When BaNbRhAs₂ [I4̄m2] is calculated with MACE-MPA-0 (machine-learned potential), the enthalpy of formation is -0.79 eV/atom.
We ran MACE-MPA-0 (machine-learned potential) on Pd₂CuAl₃ [P3̄m1] and found that its average volume per atom is 13.9 Å3/atom.
When Cs₂Cd₂SSe₂ [C2/m] (biaxial ε∥ = +2%, (100) plane) is calculated with SevenNet-0+D3(BJ) (machine-learned potential), the average volume per atom is 34.2 Å3/atom.
We ran DFT-r2SCAN on Sc₃AlGeO₈ [Cm] and found that its average volume per atom is 11.3 Å3/atom.
When TiPd₂ [I4/mmm] (+3% axial strain in the [100] direction) is calculated with DFT-r2SCAN, the average volume per atom is 15.2 Å3/atom.
When Zr₃S₅Se [R3] is calculated with rVV10, the average volume per atom is 23.6 Å3/atom.
We ran optB86b-vdW on TaPt [Cmcm] (+3% biaxial strain in the (010) plane) and found that its theoretical band gap is 0.00 eV. Measurements on unstrained TaPt (phase not stated) find a band gap of 0 eV (a metal, no gap).
When ThOsH₆ [R3̄m] is calculated with PBEsol0, the average volume per atom is 8.3 Å3/atom.